Q: What does HSE06 give for Te-site Sb (next to 1 Be and 3 Zn) in Be2HgTe4Zn in P3m1 (substitution level 1/16) (remark: doubtful: it includes the strain energy of another functional's geometry)?
A: The energy of substitution is 1.6 eV.

Q: What does HSE06 give for Ti substituting for V in VAl4O7 in Cmcm (1 in 4)?
A: The energy of substitution is 0.0 eV.

Q: What does PBEsol give for Sn-site In (site 2 of 2) in MgSn4Te5 in C2/m (substitution level 1/12)?
A: The energy of substitution is 0.1 eV.

Task: estimate the r2SCAN result for Mo substituting for Zr (site 3 of 3) in HfZr3C2N2 in Pmm2 (1 in 12).
Answer: energy of substitution 2.6 eV

Q: What does r2SCAN give for Nb-site Sn in β-diniobium carbide (substitution level 1/18)?
A: The energy of substitution is 3.2 eV.

Q: What does AM05 give for N-site S in B5N4P in I-4 (substitution level 1/16) (remark: doubtful: it includes the strain energy of another functional's geometry)?
A: The energy of substitution is 5.1 eV.

Q: What does vdW-DF2 give for Co-site Ir in Heusler Co2MnSi (substitution level 1/16) (remark: doubtful: it includes the strain energy of another functional's geometry)?
A: The energy of substitution is 0.2 eV.

Q: What does rVV10 give for Te-site Sb (site 3 of 4) in MoNb2Se2Te4 in P3m1 (substitution level 1/16)?
A: The energy of substitution is 0.8 eV.

Q: What does MS-B86bl give for O substituting for S (6-fold site) in Nb3S4 in P63/m (1 in 16) (remark: doubtful: it includes the strain energy of another functional's geometry)?
A: The energy of substitution is -0.5 eV.

Q: What does HSE06 give for Pd-site Au (11-fold site) in BBaPd4 in Pnma (substitution level 1/16)?
A: The energy of substitution is 0.3 eV.

Task: estimate the SevenNet-l3i5 (machine-learned potential) result for Ga-site Ge in GaZn2 in I4/mmm (substitution level 1/9) (remark: doubtful: the cells may differ in a second way, such as a distortion that only some of them made, so their differences needn't come from the stated change).
Answer: energy of substitution 0.3 eV

Q: What does HSE06 give for Hf-site Nb in Hf2NTaTi in P4/mmm (substitution level 1/12)?
A: The energy of substitution is 0.2 eV.

Q: What does rVV10 give for S-site Bi in 1T-titanium disulfide (substitution level 1/18)?
A: The energy of substitution is 2.2 eV.

Q: What does r2SCAN give for Co-site Ru in cobalt distannide in I4/mcm (substitution level 1/8)?
A: The energy of substitution is -0.7 eV.

Task: estimate the PBEsol result for O-site F (site 1 of 4) in magnesium metasilicate in Imm2 (substitution level 1/18).
Answer: energy of substitution 2.7 eV

Q: What does WC give for Au-site Hg in AuMoV2 in P4/mmm (substitution level 1/8) (remark: doubtful: it includes the strain energy of another functional's geometry)?
A: The energy of substitution is 0.2 eV.